Crystal & System & Functional & Remark & Result \\
\hline
GeCl4(ads) on bare α-phase Al2O3(0001) & adsorbed as the whole molecule, 0.73 per square nanometre & rev-vdW-DF2//r²SCAN+rVV10 & not checked against measurements; at best metastable, as a reacted form is lower in r2SCAN+rVV10 & binding energy to the surface (negative if bound) -0.66 eV \\
adsorbed CF3 on unpassivated Si(100) with a p(2×2) buckled-dimer reconstruction & adsorbed as the whole molecule, 0.85 per square nanometre & ωB97M-V//r²SCAN+rVV10 & the same calculation in r2SCAN+rVV10 missed its lab check; at best metastable, as a reacted form is lower in r2SCAN+rVV10 & binding energy to the surface (negative if bound) -3.07 eV \\
MeOH adsorbed on AlN(0001), with NH2 on three in four of the top Al atoms and NH3 on the rest & coverage 1.00 per nm², intact & RPBE-D3//r²SCAN+rVV10 & not checked against measurements; the slab has an unscreened polarization field & binding energy to the surface (negative if bound) -0.40 eV \\
Pt(MeCp)Me3 adsorbed on a free monolayer of MoS2 & coverage 0.72 per nm², intact & ωB97M-V//r²SCAN+rVV10 & not checked against measurements & binding energy to the surface (negative if bound) -0.70 eV \\
CF2(ads) on a-SiO2, Si-CH3 site density 4.1 /nm² & adsorbed as the whole molecule, 0.69 per square nanometre & rev-vdW-DF2//r²SCAN+rVV10 & not checked against measurements; one small patch, and a learned potential made the glass; at best metastable, as a reacted form is lower in r2SCAN+rVV10 & binding energy to the surface (negative if bound) -0.28 eV \\
thiophene adsorbed on TiN(111), with a full layer of O in the places of the next N & adsorbed as the whole molecule, 1.08 per square nanometre & rev-vdW-DF2 & not checked against measurements; an idealized termination & binding energy to the surface (negative if bound) -0.41 eV \\
adsorbed MoOF on Mo(110) & - & rev-vdW-DF2 & this method missed its lab check & ΔE_ads (negative for stable adsorption) -5.60 eV; E_form using solid Mo and HF, H2O and H2 gases as references -2.06 eV \\
NH3 adsorbed on the bare (0001) facet of Re & adsorbed as the whole molecule, 0.95 per square nanometre & r²SCAN+rVV10 & this method missed its lab check & binding energy to the surface (negative if bound) -1.23 eV \\
TiCl4 adsorbed at the fluorinated (-111) face of monoclinic HfO2, 18.3 F per square nanometre & adsorbed as the whole molecule, 0.76 per square nanometre & RPA+rSE@PBEsol//r²SCAN+rVV10 & not checked against measurements; partly dissociated, with a bond stretched by over 18%; the surface is metastable, as it has a lower form; a bond of the surface opens & binding energy to the surface (negative if bound) -1.23 eV \\
AlMe2Cl adsorbed on fluorinated rutile GeO2(110), with 5.6 terminal F and 5.6 bridging F per nm² & coverage 0.93 per nm², intact & rev-vdW-DF2//r²SCAN+rVV10 & not checked against measurements; the gap nearly closes, so it's sensitive to the cell and method; depends on the slab's thickness; counts from the monomer, though the vapour can be largely dimers; at best metastable, as a reacted form is lower in r2SCAN+rVV10 & binding energy to the surface (negative if bound) -0.90 eV \\
ZrCl4 adsorbed on GaN(0001), with NH2 on three in four of the top Ga atoms and NH3 on the rest & coverage 0.95 per nm², intact & rev-vdW-DF2//r²SCAN+rVV10 & not checked against measurements; the slab has an unscreened polarization field & binding energy to the surface (negative if bound) -1.33 eV \\
CH3CH(CH3)NCCH2 on Al/Ni-terminated NiAl(110) & - & optB88-vdW//rev-vdW-DF2 & the same calculation in rev-vdW-DF2 missed its lab check & ΔE_ads (negative for stable adsorption) -1.87 eV; formation energy referenced to gas-phase CH4, NH3 and H2 4.21 eV \\
AlCpI2 adsorbed on Al/Co-terminated CoAl(110) & - & RPBE//rev-vdW-DF2 & the same calculation in rev-vdW-DF2 missed its lab check; a bond is so stretched that an adsorbate may be little more than its pieces; close to its periodic image, so may depend on the cell's size & ΔE_ads (negative for stable adsorption) -2.05 eV; E_form using solid Al and CH4, HI and H2 gases as references 2.57 eV \\
adsorbed BHF2 on Ir(211) & - & rev-vdW-DF2 & this method missed its lab check; some starts fell apart, so it may be short-lived & ΔE_ads (negative for stable adsorption) -0.22 eV; formation energy referenced to gas-phase HF, BH3 and H2 -3.18 eV \\
BF3 adsorbed on amorphous Si3N4 with 4.3 NH2 and 4.3 NH per nm² & coverage 0.86 per nm², intact & rev-vdW-DF2//r²SCAN+rVV10 & not checked against measurements; one small patch, and a learned potential made the glass; the surface is metastable, as it has a lower form & binding energy to the surface (negative if bound) -1.52 eV \\
Al(CH3)2Cl(ads) on Al3Ti(110) with Al termination & - & optB88-vdW//rev-vdW-DF2 & the same calculation in rev-vdW-DF2 missed its lab check; an adsorbate has partly split; some starts fell apart, so it may be short-lived & ΔE_ads (negative for stable adsorption) -1.03 eV; E_form using solid Al and CH4, HCl and H2 gases as references -1.10 eV \\